Calculated properties

LDA run on Hg4CdSe2Te3 (space group R3m) (remark: doubtful: it includes the strain energy of another functional's geometry) finished: heat of formation = -0.19 eV atom⁻¹